Simulation summary

Task: estimate the DD-PBE0 on HSE06 geometries result for a Cu_Zr center in monoclinic ZrO2 (charge +1, spin 1, about C1 symmetry, nucleus: Zr with 7 O at 2.04 to 2.36 Å, 2.36 Å from the atom with the most spin) (remark: hardly checked against measurements for such a metal; a lower, rearranged state exists; the isotropic part is numerically unsure by about 3 MHz; the isotropic part lacks core polarization).
Answer: isotropic ⁹¹Zr HFCC 8.79 MHz

Q: What does DD-PBE0 on HSE06 geometries give for a Ti_Hf center in monoclinic HfZrO4 (#7) (polar orthorhombic phase, Hf and Zr in alternate (001) planes, charge -2, spin 1, about C1 symmetry, nucleus: Zr with 7 O at 2.05 to 2.34 Å, 3.38 Å from the atom with the most spin) (remark: hardly checked against measurements for such a metal; the isotropic part is numerically unsure by about 3 MHz; the isotropic part lacks core polarization)?
A: The isotropic ⁹¹Zr HFCC is 2.01 MHz.